First-principles data

1. Ti8Ge16O47Se (P1, No. 1), (1-10) surface: DFT (r2SCAN) surface energy 0.63 J/m2
2. LiCuAl2 (F-43m), (110) surface: DFT (PBEsol) surface energy 0.84 J/m2